[r2SCAN meta-GGA] Pd4CuAl3 (P4/mmm): DOS(EF) = 0.32 per eV per atom
[r2SCAN meta-GGA] SrMgAg2Al (I-4m2): DOS(EF) = 0.55 per eV per atom
[r2SCAN meta-GGA] MgPd2Ga (Cmcm): DOS(EF) = 0.35 per eV per atom
[r2SCAN meta-GGA] anti-CdI2-type Ti2O (P-3m1): DOS(EF) = 0.31 per eV per atom
[r2SCAN meta-GGA] SrCaPt4 (F-43m): DOS(EF) = 0.69 per eV per atom
[r²SCAN+U] Ca3EuV4O12 (Pm): DOS(EF) = 0.25 per eV per atom
[r2SCAN meta-GGA] WPt3Zn2 (P4/mmm): DOS(EF) = 0.40 per eV per atom
[r2SCAN meta-GGA] Mn3Rh4Sb (I4/mmm): DOS(EF) = 0.20 per eV per atom
[r2SCAN meta-GGA] PtSbP (P21/c): DOS(EF) = 0.080 per eV per atom
[r2SCAN meta-GGA] Ba3ZrOs2O9 (P63/mmc): DOS(EF) = 0.45 per eV per atom
[r2SCAN meta-GGA] VRhAl2 (P4/mmm): DOS(EF) = 0.63 per eV per atom
[r2SCAN meta-GGA] Y2IrPd3Ge4 (P-4m2): DOS(EF) = 0.49 per eV per atom